With WC, we obtain for the (100) surface of LiAg3 in I4/mmm (8.0 Å film) a calculated band gap of 0.00 eV. Calculations on a sheet of WSTe with HSE06 yield a calculated band gap of 1.73 eV. Calculations on InSc5N6 in No. 12 with HSE06 yield a calculated band gap of 1.66 eV. With PBE, we obtain for Zr2CuSb3 in No. 115 a calculated band gap of 0.00 eV. Calculations on hafnium germanate (HfGeO4) in No. 46 with PBE0@PBE yield a calculated band gap of 6.47 eV. With PBE, we obtain for a (010)-oriented Sc3Lu2N5 surface in No. 71 (4.6 Å thin film) a calculated band gap of 0.60 eV. With HSE06, we obtain for a (11-20)-oriented Be4CdS3Se2 surface in No. 160 (7.2 Å thin film) a calculated band gap of 3.74 eV. Experimentally, bulk Sb (amorphous) has a band gap of 0.1 eV. Calculations on a (11-20)-oriented A7 antimony surface (6.5 Å thin film) with PBEsol (remark: doubtful: the gap is so narrow that the bands may be crossed or inverted) yield a calculated band gap of 0.10 eV. Calculations on the (11-20) surface of Al3N2As in P3m1 (4.9 Å film) with PBE yield a calculated band gap of 0.44 eV. Calculations on a (11-20)-oriented Zn4SSeTe2 surface in No. 156 (4.1 Å thin film) with PBEsol yield a calculated band gap of 2.83 eV. With HSE06@PBE, we obtain for SnGeSi2C4 in No. 6 a calculated band gap of 1.76 eV. With HSE06, we obtain for ZnCd3S2Se2 in No. 8 a calculated band gap of 2.04 eV. With GW (G0W0 from PBE), we obtain for B2SbAs in No. 115 a calculated band gap of 1.19 eV. With HSE06@PBE, we obtain for Ge4SeS3 in No. 160 a calculated band gap of 0.47 eV. Calculations on a (10-10) film of Ni (about 9 Å thick, with Cu for the outermost Ni) with PBE yield a calculated band gap of 0.00 eV. When bulk Cs2O (R-3m) is measured, the band gap is 2.0 eV (approximate). Calculations on a (11-20)-oriented anti-CdCl2-type cesium oxide surface (14.4 Å thin film) with PBEsol yield a calculated band gap of 0.84 eV.